Simulation summary

Compound & Case & Functional & Remark & Core-level Cu 2p3/2 binding energy (from the Fermi level, calibrated to one measured line) [eV] & Core-level Cu 2p3/2 binding-energy shift (relative to the substrate's own line) [eV] & Initial-state part of the Cu 2p3/2 shift (relative to the substrate's own line) [eV] & Final-state (screening) part of the Cu 2p3/2 shift (relative to the substrate's own line) [eV] \\
\hline
adsorbate-free Cu(111) & surface Cu atom (bonded to 9 Cu, and to C of the adsorbate; 0.1 Å above the adsorbate-free surface's top heavy atom) beside intact adsorbed (1,3-cyclohexadiene)(methylcyclopentadienyl)iridium, coverage 0.67 per nm² & r2SCAN ΔSCF on r2SCAN+rVV10 geometries & its lab check passed, but had no case like this; partly dissociated, with a bond stretched by over 18% & 932.69 & -0.12 & -0.23 & 0.11 \\